Ca₄NPTe (space group Cmcm) by r2SCAN → hole mass (harmonic mean over directions) 0.363 m_e
In₂Ga₄Sb₅P (space group Cm) by AK13 (remark: doubtful: the gap is so narrow that the bands may be inverted) → hole mass (harmonic mean over directions) 0.079 m_e
Bi3AsS2Se4 (space group Cm) by rVV10 (remark: doubtful: the gap is so narrow that the bands may be inverted) → hole mass (harmonic mean over directions) 0.348 m_e
RbKNa₂MgZn₃P₄ (space group Cm) by r2SCAN (remark: doubtful) → hole mass (harmonic mean over directions) 0.561 m_e
Cd6BeS7 (space group R3m) by TASK → hole mass (harmonic mean over directions) 0.570 m_e
RbCa₂Cl₅ (space group Immm) by r2SCAN+D3(BJ) (remark: doubtful) → hole mass (harmonic mean over directions) 2.458 m_e
AgCuAl2Se4 (space group I-42m) by PBEsol → hole mass (harmonic mean over directions) 0.252 m_e, shear modulus (Hill average) 22.17 GPa, Young's modulus (Hill average) 60.00 GPa, elastic constant C11 86.66 GPa, elastic constant C12 60.66 GPa
Ra₂ScBiO₆ (space group Fm3̄m) by v2-sregTM (remark: doubtful) → hole mass (harmonic mean over directions) 1.250 m_e
Mg₂SnSe₄ (space group I4̄2m) by MS-PBEl → hole mass (harmonic mean over directions) 0.659 m_e
BaMgPO4F (space group C2/c) by HSE06 (remark: doubtful) → hole mass (harmonic mean over directions) 2.247 m_e
PbCdSe₂ (space group R3m) by LDA → hole mass (harmonic mean over directions) 0.683 m_e, shear modulus (Hill average) 11.74 GPa, Young's modulus (Hill average) 32.24 GPa, elastic constant C11 56.62 GPa, elastic constant C12 34.16 GPa
BaBi₂O₆ (space group P3̄1m) by r2SCAN (remark: doubtful) → hole mass (harmonic mean over directions) 2.406 m_e
Ba₂Cu₂HfSe₄S (space group Cm) by HISS → hole mass (harmonic mean over directions) 0.454 m_e, energy of mixing from Ba2Cu2HfS5 and Ba2Cu2HfSe5 in the C2/m structure 8.356 meV/atom
Ga₂SeTe₂ (space group Cc) by r2SCAN → hole mass (harmonic mean over directions) 0.440 m_e
LiLuS₂ (space group I4₁/amd) by mTASK → hole mass (harmonic mean over directions) 0.660 m_e
MgCd2ZnS4 (space group R3m) by r2SCAN → hole mass (harmonic mean over directions) 0.523 m_e
BaSi₄O₉ (space group C2) by mTASK → hole mass (harmonic mean over directions) 2.075 m_e
Pb₃SrNb₂O₉ (space group P3̄m1) by LDA (remark: doubtful) → hole mass (harmonic mean over directions) 0.555 m_e
MgCd₄SeTe₄ (space group Imm2) by PBEsol → hole mass (harmonic mean over directions) 0.218 m_e, shear modulus (Hill average) 13.64 GPa, Young's modulus (Hill average) 36.92 GPa, Poisson's ratio (Hill average) 0.353, longitudinal speed of sound in a polycrystal 3.338 km/s
CsKSe (space group R3̄m) by r2SCAN (remark: doubtful) → hole mass (harmonic mean over directions) 3.437 m_e
Li₆AgAuO₂ (space group P6̄m2) by mTASK → hole mass (harmonic mean over directions) 0.258 m_e
Sr₄S₃Se (space group Pm3̄m) by r2SCAN → hole mass (harmonic mean over directions) 0.531 m_e
Rb₄IrO₄ (space group C2/m) by r2SCAN (remark: doubtful) → hole mass (harmonic mean over directions) 7.490 m_e
In₂Al₃AsP₄ (space group R3m) by MGGAC → hole mass (harmonic mean over directions) 0.370 m_e